Computed values

RhPt7 (space group Fm-3m) was studied in r2SCAN meta-GGA, where its relative change in magnetic moment per unit volumetric strain, (dM/M)/(dV/V) equals 7.68 and its bulk modulus of elasticity equals 257 GPa. La4PtSe2S (space group P2/m) was studied in r2SCAN+rVV10, where its unscreened Drude plasma energy equals 2.50 eV, its minimum unscreened plasma energy over polarizations equals 1.95 eV, its lowest bulk plasmon energy equals 2.08 eV, its transparency bandwidth above the plasmon resonance equals 0.00 eV, its −ε1/ε2 at 633 nm equals 0.17 and its solar absorptance of an opaque sample equals 59 %. Hf2Zr2N3 (space group C2/m) was studied in r2SCAN meta-GGA, where its single-crystal elastic constant C11 equals 352 GPa, its single-crystal elastic constant C12 equals 138 GPa, its single-crystal elastic constant C13 equals 165 GPa, its single-crystal elastic constant C22 equals 388 GPa, its single-crystal elastic constant C23 equals 123 GPa and its single-crystal elastic constant C33 equals 392 GPa. HfTaNbIr (space group F-43m) was studied in r2SCAN meta-GGA, where its bulk modulus B equals 213 GPa. cryolite-type Na3CrF6 was studied in HSE06 hybrid DFT, where its calculated direct band gap equals 5.99 eV. Y2GeO4(CO3) (space group P-1) was studied in r2SCAN meta-GGA, where its n(Y 4d) per atom summed over filled states equals 1.1, its occupied Y 4d band center relative to the valence band maximum equals -3.30 eV, its n(Ge 4s) per atom summed over filled states equals 0.5, its occupied Ge 4s band center relative to the valence band maximum equals -6.96 eV, its n(Ge 4p) per atom summed over filled states equals 1.0 and its occupied Ge 4p band center relative to the valence band maximum equals -4.17 eV. NbV3Mn4 (space group Pmmm) was studied in r2SCAN meta-GGA, where its DOS(EF) equals 0.59 per eV per atom. Within r2SCAN meta-GGA, rock-salt AgF (space group Fm-3m) is found to have a DOS(EF) of 0.055 per eV per atom. La6NSe3S2 (space group C2/m) was studied in r2SCAN+rVV10, where its average La Bader charge equals 1.56 e, its average N Bader charge equals -1.91 e, its average Se Bader charge equals -1.42 e and its average S Bader charge equals -1.59 e. FeIrBr6 (space group P-31c) was studied in HSE06 hybrid DFT, where its calculated energy band gap equals 1.88 eV. Hf4AuC2Bi (space group P-6m2) was studied in r2SCAN meta-GGA, where its unscreened Drude plasma energy equals 3.96 eV, its minimum unscreened plasma energy over polarizations equals 2.98 eV, its lowest bulk plasmon energy equals 16.10 eV, its −ε1/ε2 at 633 nm equals 0.17, its solar absorptance of an opaque sample equals 41 % and its luminous transmittance T_lum for a 10 nm thin film equals 29 %. Na2PbPuSe4 (space group P2/m) was studied in r2SCAN+rVV10, where its n(Se 4p) per atom summed over filled states equals 4.7 and its occupied Se 4p band center relative to the valence band maximum equals -2.03 eV. Cu8As (space group I4/mmm) was studied in r2SCAN meta-GGA, where its DOS(EF) equals 0.32 per eV per atom. BaCa(CO3)2 (space group P321) was studied in r2SCAN meta-GGA, where its electron band mass equals 1.10 mₑ. Ti3AuO (space group Pm-3m) was studied in r2SCAN meta-GGA, where its absolute local spin moment on Ti including SOC equals 0.40 μB and its net μ_spin (SOC) equals 1.90 μB per formula unit. Within r2SCAN meta-GGA, Ca2ScRh5Ge2 (space group P4/mbm) is found to have a real part of the dielectric constant at a wavelength of 633 nm of -2.2 and a dielectric loss factor ε″ at 633 nm wavelength of 14. Within r2SCAN meta-GGA, CaY2Mg3 (space group P4/mmm) is found to have a bulk modulus B of 37 GPa. TlPaTiO5 (space group C2/c) was studied in r2SCAN shifted to the HSE06 gap, where its E_onset (direct absorption, α = 1/μm) equals 4.81 eV, its calculated onset–gap separation (E_onset − E_gap) equals 0.37 eV, its E_onset (direct absorption, α = 10/μm) equals 5.30 eV, its direct-transition absorption coefficient α(589 nm) equals 0.00 per μm and its photovoltaic efficiency limit of a 0.5 μm film from direct optical transitions equals 0.0 %. YPt2Zn2 (space group I4/mmm) was studied in r2SCAN meta-GGA, where its calculated energy band gap equals 0.00 eV. Within r2SCAN meta-GGA, LaPdCu2 (space group Cmcm) is found to have a closest Cu–Cu contact distance of 2.48 angstrom, a nearest-neighbour bond length d(Pd–Cu) of 2.66 angstrom and a nearest-neighbour bond length d(La–Pd) of 2.92 angstrom. Within r2SCAN meta-GGA, HfTiMoRh (space group P4mm) is found to have an electronic density of states N(EF) with SO coupling of 0.78 per eV per atom. Within r2SCAN shifted to the HSE06 gap, Sc3Cu3Sb4 (space group I-43d) is found to have a long-wavelength index of refraction of 5.13, an ion-clamped dielectric constant of 26.3, a refractive index at a wavelength of 589 nm of 4.78, an E_onset (direct absorption, α = 1/μm) of 0.76 eV, a calculated onset–gap separation (E_onset − E_gap) of 0.20 eV and an E_onset (direct absorption, α = 10/μm) of 1.17 eV. Within r2SCAN meta-GGA, PdScF6 (space group P-1) is found to have an average volume per atom of 13.5 Å³ per atom. Sb3AsSe6 (space group P21/m) was studied in r2SCAN+rVV10, where its n(Se 4p) per atom summed over filled states equals 4.4 and its occupied Se 4p band center relative to the valence band maximum equals -3.06 eV.